Simulation summary

We ran r²SCAN+rVV10 on K5NaO2Cl2 (space group Amm2) and found that its formation energy per atom is -1.64 eV/atom.

We ran DFT-r2SCAN on NiCu4Sn (space group Pmmn) and found that its formation energy per atom is 0.04 eV/atom.

When Fe4Rh (space group C2/m) is calculated with DFT-r2SCAN, the formation energy per atom is -0.08 eV/atom.

We ran DFT-r2SCAN on Cu14AuAl (space group Amm2) and found that its formation energy per atom is -0.04 eV/atom.